DFT results

When a neutral Ba vacancy (8-fold site) in Ba2HgAsSb in P-1 (30-atom cell) is calculated with PBEsol, the calculated largest gap near EF is 0.228 eV and the calculated gap between the highest occupied and lowest unoccupied levels is 0.000 eV.

When the point defect Cr_{Fe} (site 4 of 4) in Ni7Co5Fe4 in P2/m, No. 10 (1 in 8) is calculated with PBEsol (remark: doubtful), the electronic density of states near the Fermi level (within about 0.4 eV) is 1.016 states/eV per atom, the degree of spin polarisation around EF is -37.98 %, the net spin magnetisation per cell is 39.32 Bohr magnetons and the largest on-site spin moment is 2.722 Bohr magnetons.

We ran PBEsol on GaCoGe in P4/nmm, No. 129 and found that its a is 3.920 Å and its lattice parameter c is 5.454 Å.

We ran vdW-DF2 on the (110) facet of PtCoIr2 in P4mm, No. 99 (7.6 Å film) (remark: doubtful: it includes the strain energy of another functional's geometry) and found that its surface energy γ is 1.81 J/m².

When a (010) film of ScHf5C6 (about 10 Å thick ({110} on the underlying cubic axes), with Zr for the outermost Hf) is calculated with HSE06, the work function Φ is 3.47 eV.

When AgErTe2 in P-421m, No. 113 is calculated with HSE06, the magnetic moment is 0.75 μ_B/atom.

We ran LDA on a neutral Se vacancy (3-fold site) in Al2Se5 in C2/m (42-atom cell) (remark: doubtful: the cell's symmetry or starting geometry may have kept it from a lower structure) and found that its calculated largest gap near EF is 1.185 eV and its calculated gap between the highest occupied and lowest unoccupied levels is 1.185 eV.

When a thin (100)-oriented layer of ZnSrAsF (about 8 Å thick, with P for the outermost As) is calculated with AM05, the electron affinity is 1.79 eV.